First-principles data

With RPA, we obtain for scheelite-type SrMoO4 (space group I41/a) (on the r2SCAN structure) a cohesive energy of 5.60 eV per atom.
With r2SCAN+rVV10, we obtain for rhombohedral Ag<sub>5</sub>IO<sub>6</sub> (space group R-3c, No. 167) a cohesive energy of 3.17 eV per atom.
With r²SCAN, we obtain for green phase CuGd<sub>2</sub>BaO<sub>5</sub> a cohesive energy of 6.04 eV per atom.
With r²SCAN, we obtain for L12 PtFe<sub>3</sub> (space group Pm-3m, No. 221) a cohesive energy of 5.07 eV per atom.
With r2SCAN+rVV10, we obtain for monoclinic calcium vanadium oxide (CaV<sub>2</sub>O<sub>6</sub>) (space group C2/m, No. 12) a cohesive energy of 6.08 eV per atom.
Calculations on A15 GaCr<sub>3</sub> with r2SCAN+rVV10 yield a cohesive energy of 3.57 eV per atom.
With r²SCAN, we obtain for cubic K<sub>2</sub>CdC<sub>4</sub>N<sub>4</sub> (space group Fd-3m, No. 227) a cohesive energy of 4.88 eV per atom.
Calculations on orthorhombic Y-Cu compound YCu<sub>2</sub> (space group Imma, No. 74) with r²SCAN yield a cohesive energy of 4.22 eV per atom.
Calculations on Ba2InSbSe5 (space group Cmc21) with r²SCAN yield a cohesive energy of 3.80 eV per atom.
Calculations on monoclinic PbAg<sub>7</sub>P<sub>3</sub>S<sub>12</sub> (space group P2<sub>1</sub>/c, No. 14) with r2SCAN+rVV10 yield a cohesive energy of 3.47 eV per atom.
Calculations on Ni3Ti-type Pd<sub>3</sub>Hf with r2SCAN+rVV10 yield a cohesive energy of 5.90 eV per atom.
Calculations on triclinic BiAgP<sub>2</sub>S<sub>6</sub> (space group P-1, No. 2) with r²SCAN yield a cohesive energy of 3.29 eV per atom.
Calculations on spinel Cr<sub>2</sub>CoO<sub>4</sub> (space group Fd-3m, No. 227) (r2SCAN+U relaxed structure) with RPA yield a cohesive energy of 5.07 eV per atom.
With r²SCAN, we obtain for erlichmanite (OsS<sub>2</sub>) a cohesive energy of 5.13 eV per atom. Experimentally, OsS2 (Pa-3) has a cohesive energy of 5.11 eV per atom (heats of formation).
Calculations on orthorhombic Ba<sub>3</sub>P<sub>3</sub>O<sub>10</sub>Cl (space group Pca2<sub>1</sub>, No. 29) with r²SCAN yield a cohesive energy of 5.65 eV per atom.
Calculations on cyclohexasulfur (S) with r2SCAN+rVV10 yield a cohesive energy of 3.04 eV per atom. Measurements on S (Fddd) find a cohesive energy of 66.1 kcal/mol, or 2.87 eV per atom (0 K).
Calculations on Na3AlF6 (space group P21/c) (on the r2SCAN structure) with diffusion Monte Carlo yield a cohesive energy of 4.70 eV per atom.
With r2SCAN+rVV10, we obtain for half-Heusler NiMnSb (space group F-43m, No. 216) a cohesive energy of 4.11 eV per atom.
Calculations on tetragonal tin fluoride (SnF<sub>4</sub>) (space group I4/mmm, No. 139) with r²SCAN yield a cohesive energy of 3.98 eV per atom. In experiments on SnF4 (I4/mmm), the cohesive energy is 3.69 eV per atom (heats of formation).
Calculations on sillenite TiBi<sub>12</sub>O<sub>20</sub> with r²SCAN yield a cohesive energy of 4.15 eV per atom.
With r2SCAN+rVV10, we obtain for triclinic InHg<sub>7</sub>S<sub>6</sub>Cl<sub>5</sub> (space group P-1, No. 2) a cohesive energy of 2.35 eV per atom.
Calculations on tetragonal BiOBr (space group P4/nmm) with r²SCAN yield a cohesive energy of 3.39 eV per atom.
Calculations on monoclinic Zn<sub>2</sub>MoO<sub>7</sub>Te (space group P2<sub>1</sub>, No. 4) with r²SCAN yield a cohesive energy of 4.47 eV per atom.
Calculations on AlB2-type HfB2 (space group P6/mmm) with r²SCAN yield a cohesive energy of 7.34 eV per atom. When it is measured, the cohesive energy is 494 kcal/mol, or 7.14 eV per atom (derived from the formation enthalpy).
With r2SCAN+rVV10, we obtain for monoclinic barium aluminum selenide (BaAl<sub>4</sub>Se<sub>7</sub>) (space group Pc, No. 7) a cohesive energy of 4.30 eV per atom.
Calculations on Cs2NaBiCl6 (space group Fm-3m) with r²SCAN yield a cohesive energy of 3.11 eV per atom.
Calculations on C14 Mn<sub>2</sub>Nb with r²SCAN yield a cohesive energy of 4.35 eV per atom.
With diffusion Monte Carlo, we obtain for triclinic K<sub>2</sub>B<sub>4</sub>O<sub>7</sub> (space group P-1, No. 2) (based on the r2SCAN crystal structure) a cohesive energy of 6.07 eV per atom.
Calculations on ZrGeTe4 (space group Cmc21) with r2SCAN+rVV10 yield a cohesive energy of 3.94 eV per atom.
With r²SCAN, we obtain for Ce6Si4S17 (space group P-1) a cohesive energy of 5.16 eV per atom.
With r²SCAN, we obtain for tetragonal barium gallium tin selenide (Ba<sub>4</sub>Ga<sub>4</sub>SnSe<sub>12</sub>) (space group P-42<sub>1</sub>c, No. 114) a cohesive energy of 3.92 eV per atom.
With r²SCAN, we obtain for CdO (space group Fm-3m) a cohesive energy of 3.19 eV per atom. In experiments on it, the cohesive energy is 3.2 eV per atom (rocksalt).